Simulation summary

Task: estimate the transition-state theory on optB88-vdW//r2SCAN+rVV10 result for the reaction O-H* + HfCl4 → O-HfCl3* + HCl at a full inhibitor layer of FC6H4NH2 (bound by FC6H4NH2 + OH* → C6H5NF* + H2O; 3.3 per nm²), less one molecule per cell, on a-HfO2 (6.7 OH/nm²) (supercell area 1.19 nm², p_gas = 10 Pa) (remark: not checked against measurements; one patch of a glass that a learned potential made; with estimated vibrations).
Answer: log10 of the site-normalised net rate (s⁻¹) at 150 °C, parallel reactions not considered -5.5, log10 of the site-normalised net rate (s⁻¹) at 250 °C, parallel reactions not considered -1.9 and log10 of the site-normalised net rate (s⁻¹) at 350 °C, parallel reactions not considered 0.5